Computed values

Within evGW@r2SCAN, PtS$_4$Sn (P-4m2, No. 115) is found to have a theoretical E$_{gap}$ of 2.49 eV. Within r²SCAN, zirconium monosulfide (ZrS) (P4/nmm, No. 129) ([100] axis strained by +2%, remaining dimensions unchanged) is found to have a theoretical E$_{gap}$ of 0.00 eV. In experiments on unstrained ZrS (NaCl type, Fm-3m), the band gap is 0 eV (a metal, no gap).